Crystal  Space group  System  Method  Remark  Result
O-transfer step from adsorbed MoO2 to the Mo(111) surface, MoO2* → MoO* + O*  -  -  harmonic transition-state theory on r2SCAN+rVV10//rev-vdW-DF2  the same calculation in rev-vdW-DF2 missed its lab check on barriers  log10(k_1/s⁻¹), forward step, T = 200 °C 0.0; log10(k_1/s⁻¹), forward step, T = 300 °C 2.3; log10(k_1/s⁻¹), forward step, T = 400 °C 3.9; log10 of the backward rate constant in site⁻¹ s⁻¹ at 300 °C and unit coverages 6.6
Ru(CH2CHCHCH2)(PhEt) adsorbed on Ru(10-11)  -  PhEt: ethylbenzene  rev-vdW-DF2  -  ΔZPE of adsorption -0.21 eV; net charge of the adsorbed species by Bader analysis -0.66 e; ΔWF on adsorption, 1.59 nm² per adsorbate -1.05 eV; largest harmonic frequency of the adsorbed species 3066 cm-1
β-silicon nitride  -  S-on-N substitution, on N bonded to 3 Si at 1.73 Å on average, magnetization 1 μB per cell at charge 0 and 0 μB per cell at charge -1  r2SCAN  one charge is never the lowest (negative U); this method missed its lab check  acceptor ionization energy (0/1−) 3.10 eV; (0/1−) charge transition level below the CBM 1.89 eV
gas-phase dissociative ionization e⁻ + AlCl(NEt2) → Al(NEt2)⁺ + Cl + 2 e⁻  -  -  r2SCAN-D4//ωB97X-D3(BJ)  not checked against measurements  reaction threshold energy from thermochemistry at 0 K 10.99 eV
chromium–copper neutral-atom pair in isolation  -  lowest potential curve found, separated-atom asymptote set to zero  scalar-relativistic ωB97M-V  not checked against measurements  V(r = 0.6 Å) 596.5 eV; V(r = 0.7 Å) 334.1 eV; V(r = 0.8 Å) 198.7 eV; V(r = 0.9 Å) 121.8 eV; V(r = 1 Å) 75.42 eV; V(r = 1.1 Å) 47.16 eV
low-density amorphous structure of InGaZnO4 at 5.53 grams per cubic centimetre  -  O atom (of a hydroxyl; neighbours In at 2.09 Å (which has 5 O), In at 2.14 Å (6 O), In at 2.52 Å (7 O); H at 0.996 Å; 1.0 Å from the defect) at interstitial H (charge +1; as a hydroxyl; nearest metals Zn at 2.5 Å, In at 2.6 Å, In at 2.6 Å, In at 2.7 Å and Ga at 2.9 Å)  LAK on r2SCAN geometries  such values missed their lab check; a learned potential made the glass  ¹⁷O QCC (C_Q) -4.33 MHz; quadrupole asymmetry parameter η 0.75
copper  Fm-3m  substitutional-interstitial Mg-O pair (Mg on the Cu site), supercell with 108 lattice sites  r2SCAN  not checked against measurements; only an order of magnitude, with no vibrational entropy  log₁₀ K_eq for the pairing reaction X + Y ⇌ XY at 100 °C (dilute limit, concentrations normalized per host atom) 11.5; log₁₀ K_eq for the pairing reaction X + Y ⇌ XY at 400 °C (dilute limit, concentrations normalized per host atom) 6.7
gaseous WO2Cl  -  10 Pa partial pressure, N2 buffer gas at 100 Pa  unimolecular rate theory on ωB97M(2)//PBE0-D3(BJ)  the same calculation in ωB97M-V missed its lab check on main-group rates  log10 of the upper limit to the total single-step unimolecular decomposition rate in s⁻¹ at 100 °C -51.3; log10 of the upper limit to the total single-step unimolecular decomposition rate in s⁻¹ at 200 °C -37.8; log10 of the upper limit to the total single-step unimolecular decomposition rate in s⁻¹ at 300 °C -29.0; log10 of the upper limit to the total single-step unimolecular decomposition rate in s⁻¹ at 400 °C -22.9
Cu2O(100) surface bearing 5.6 bridging OH groups per nm², representing the native oxide of copper  -  bis(cyclopentadienyl)cobalt adsorbed, 1.43 nm² surface unit cell, gas-phase pressure of 10 Pa  transition-state theory on HSE06-D3(BJ)//r2SCAN+rVV10  not checked against measurements  log10(equilibrium coverage) of the molecularly adsorbed species at 250 °C, as a fraction of sites and with reactions neglected -5.6
the gas-phase dissociative ionization e⁻ + W(CO)5(N2) → W(CO)5⁺ + N2 + 2 e⁻  -  -  r2SCAN-D4//ωB97X-D3(BJ)  not checked against measurements  reaction threshold energy from thermochemistry at 0 K 9.66 eV
nickel monosilicide  Pnma  Ag diffusion by exchange with a vacancy, Si-site species + V_Si pair, cell setting b < a < c, chemical-potential range cut off by elemental precipitation or spontaneous vacancies, stability against other compounds not imposed  PBEsol on r2SCAN geometries  the same calculation in r2SCAN missed its lab check; an upper bound; diffusion in real samples may be far faster  activation energy for diffusion including vacancy formation in the nickel-rich limit 2.27 eV; activation energy for diffusion including vacancy formation in the silicon-rich limit 3.45 eV
In2O3 in the amorphous state  -  O atom (neighbours In at 2.08 Å (which has 5 O), In at 2.09 Å (6 O), In at 2.21 Å (5 O); 3.61 Å from the defect) at an O vacancy (charge 0; the missing O was bonded to 3 In; nearest metals In at 1.9 Å, In at 2.4 Å, In at 3.1 Å, In at 3.7 Å and In at 3.8 Å)  r2SCAN with a full core hole  such values missed their lab check; a learned potential made the glass; the structure isn't a minimum in HSE06; it may ionize in a larger cell; includes a lasting rearrangement of the glass  E_onset(with defect) − E_onset(without defect) for the same atom's O K-edge absorption 0.11 eV; shift in the center of gravity of the O K-edge absorption relative to the same atom without the defect 0.15 eV
reaction Cu(hfac)2* → Cu(hfac)* + hfac* on Al-terminated θ-CuAl2(001) precovered with 1.1 hfac per nm²  -  1.83 nm² cell, hfac: hexafluoroacetylacetonate  rev-vdW-DF2  this method missed its lab check on clean surfaces' barriers; the layer rearranges into a higher form than its reference, and a lower one may exist; only an estimate, as no saddle converged  E_TS − E(gas-phase reactant) -5.60 eV; ΔΔE_TS (covered − clean, each vs. gas phase) 0.20 eV
AlN(0001), with NH2 on three in four of the top Al atoms and NH3 on the rest  -  band of the N-H stretch of hydrogen-bonded NH3 bonded to Al (the higher in wavenumber of 2 such; 3 modes per cell), 1.0 nm² cell  PBEsol  not checked against measurements; the slab has an unscreened polarization field; rough, from few k-points  total in-plane IR intensity per cell (both components added) 2800 km/mol
Σ65 (970)[001] symmetric tilt grain boundary in bcc Ta  -  -  PBEsol  not checked against measurements; may depend on the cell's size  W_sep (work of separation) 4.46 J/m^2
aqueous cleavage of the Si-H bond of Si(OH)-H on an edge of a ten-atom cage cut from silicon and capped with H, as on a (100) face (a cluster model of silicon) by F⁻  -  3 extra explicit H2O, [etchant] = 1 M, associative pathway  LC-ωPBE-D3(BJ)/SMD//B3LYP-D4  this method missed its lab check; no saddle was found, so a constrained structure stands in for it  ΔG of TS1 for Si-F bond formation at 25 °C with respect to the separate reactants 51.4 kJ mol⁻¹
gaseous benzenethiol (PhSH)  -  S atom (bonded to H and C), isolated, in vacuum  r2SCAN+rVV10  -  bond distance R(S–H) 1.34 Å; bond distance R(S–C) 1.76 Å
excess chlorine atom in a-Ta36Si14N50  -  in one cell, at the most stable site, with nearby atoms Ta 2.49, Si 2.63, N 2.67, N 2.73, N 2.74, N 2.78, Ta 2.79, N 2.83, N 2.84, Ta 2.84 Å away, without zero-point energy  PBEsol on rescaled r2SCAN geometries  not checked against measurements; the glass itself settled at a site, which makes this unsure; a learned potential made the glass  solution energy per atom at the energetically most favourable site, relative to Cl2(g) -0.36 eV
PtF2* on Si-terminated PtSi(011) (setting with b < a < c)  -  -  detailed balance with unit sticking on rev-vdW-DF2  this method missed its lab check on binding energies; some starts fell apart, so it may be short-lived  log10(k_des/s⁻¹) at 200 °C -20.6; log10(k_des/s⁻¹) at 300 °C -14.3; log10(k_des/s⁻¹) at 400 °C -10.0
amorphous In-Ga-Zn oxide (In:Ga:Zn = 3:1:2)  -  O atom (bonded to 1 In, 1 Ga and 2 Zn; 2.77 Å from the defect) at an O vacancy (charge +2; the missing O was bonded to 2 In and 1 Ga; nearest metals In at 2.2 Å, In at 2.5 Å, Ga at 3.0 Å, Ga at 3.1 Å and In at 3.3 Å)  r2SCAN  such values missed their lab check; a learned potential made the glass; includes a lasting rearrangement of the glass  ¹⁷O QCC (C_Q) -2.85 MHz; quadrupole asymmetry parameter η 0.50
gaseous HfCpF2  -  name: (cyclopentadienyl)difluorohafnium  ωB97M-V//ωB97X-D3(BJ)  -  energy change of the cation on relaxation from the neutral geometry -0.12 eV; ΔE_relax (anion, neutral geometry → anion geometry) -0.03 eV
P6_3mc ZnO with a substitutional Al_Zn concentration of 5.9×10²⁰ cm⁻³ (1.39% of Zn sites)  -  periodic charge-neutral doping, pristine r2SCAN lattice constants, SOC not included  TASK on r2SCAN geometries  the same calculation in HSE06 missed its lab check  electron optical mass parallel to c for the rigid-band host at equal carrier concentration 0.386 m0; optical effective mass normal to c of the undoped host at the same electron density in the rigid-band approximation 0.404 m0
hexagonal BaZrSe3  P63/mmc  r2SCAN structure  r2SCAN + Boltzmann transport with a constant mean free path  this method missed its lab check; without dispersion, so weakly bound layers or chains may lie too far apart; its Fermi surface is small, so slight doping could change this greatly; it has a gap, or nearly one, in some functional, so may be no metal; the mean Hall coefficient's sign depends on the scattering that is assumed; may not be converged; the bands' parts of the mean Hall coefficient nearly cancel, so unequal scattering could change even its sign  ordinary R_H (B ∥ a, B → 0, 295 K) -194 ×10⁻¹⁰ m³/C; weak-field ordinary Hall constant at 295 K for a c-axis field (positive if hole-like) 426 ×10⁻¹⁰ m³/C; directional mean of the ordinary Hall coefficient for ω_cτ ≪ 1 at 295 K (R_H < 0 for electrons) 12.7 ×10⁻¹⁰ m³/C
diamond(111), with one H on each top C atom  -  reaction C-H* + MoO2Cl2 → C-MoO2Cl* + HCl (ligand exchange on a hydrogen-ended surface), 0.88 nm² simulation cell  transition-state theory on RPBE//r2SCAN+rVV10  not checked against measurements  log10 r (r in s⁻¹ per free site), from the gas phase at 1 Torr and 100 °C -51.8; log10 r (r in s⁻¹ per free site), from the gas phase at 1 Torr and 200 °C -40.5; log10 r (r in s⁻¹ per free site), from the gas phase at 1 Torr and 300 °C -33.1; log10 r (r in s⁻¹ per free site), from the gas phase at 1 Torr and 400 °C -27.8
Σ3 (111)[1-10] symmetric tilt grain boundary in CsCl-type IrAl  -  -  PBEsol + Landauer transport  the same calculation in r2SCAN missed its lab check on pure metals' clean boundaries; may not be converged  areal resistance 8.81 fΩ m²; mean electron reflection probability 74.2 %; Landauer conductance per unit area 0.08429 ×10¹⁵ S/m²
NF3 on am-HfO2 with a surface OH concentration of 6.7×10¹⁴ cm⁻²  -  associative (non-dissociative) adsorption at 0.84 nm⁻²  r2SCAN+rVV10  not checked against measurements; one small patch, and a learned potential made the glass  electronic adsorption energy ΔE_ads, exothermic negative -0.50 eV
the gas-phase reaction Fe(CO)4(PH3) → Fe(CO)3(PH3) + CO  -  -  CCSD(T)//PBE0-D3(BJ)  a ground state's spin is unsure; the program warned about an electronic state; a large T1 diagnostic  bond dissociation energy at 298 K (as an enthalpy) 175.7 kJ mol⁻¹
OsAl  Pm-3m  N bound to the Al vacancy, N coordinated by 2 Al and 3 Os, one Os displaced from its site onto the Al sublattice, vacancy formation energy included, N referenced to N2 gas and removed Al to elemental Al  r2SCAN  not checked against measurements  energy of solution ΔE_sol (ZPE not included) 3.44 eV; solution energy E_sol including zero-point energy 3.48 eV
the gas-phase reaction Te(NEtMe)2 → Te(NEtMe) + NEtMe  -  -  a collision-limit estimate on ωB97M(2)//PBE0-D3(BJ)  not checked against measurements  log₁₀ of the upper-bound high-pressure-limit rate coefficient in s⁻¹ at 200 °C 1.0; log₁₀ of the upper-bound high-pressure-limit rate coefficient in s⁻¹ at 300 °C 4.4; log₁₀ of the upper-bound high-pressure-limit rate coefficient in s⁻¹ at 400 °C 6.8
ruthenium aluminide  Pm-3m  cleavage along the (210) plane, cleaved between atomic layers 0.67 Å apart, one surface Ru-terminated and the other Al-terminated  r2SCAN  r2SCAN probably overstates the clean faces' magnetism  largest magnetic moment on any atom after rigid separation by 0.8 Å 0.57 Bohr magnetons; largest magnetic moment on any atom after rigid separation by 1.05 Å 0.68 Bohr magnetons; largest magnetic moment on any atom after rigid separation by 1.4 Å 0.80 Bohr magnetons; largest magnetic moment on any atom after rigid separation by 1.9 Å 0.98 Bohr magnetons; largest magnetic moment on any atom after rigid separation by 2.6 Å 1.06 Bohr magnetons; largest magnetic moment on any atom after rigid separation by 3.6 Å 1.02 Bohr magnetons
Bi substituted at the Pd position in non-crystalline Pd78Cu6Si16  -  site-averaged  PBEsol on r2SCAN geometries  the same calculation in r2SCAN missed its lab check; a learned potential made the glass; only 1 site gave a value; sites were chosen for an easy hop of the host's atom  Q − Q_self for the vacancy hop, with Pd as the self-diffusing atom (barrier difference less binding) -0.14 eV
bare TiN(100) surface  -  trimethylaluminium adsorbed, 1.16 nm² periodic slab model  r2SCAN+rVV10  not checked against measurements  molecular adsorption energy (negative if bound) -2.16 eV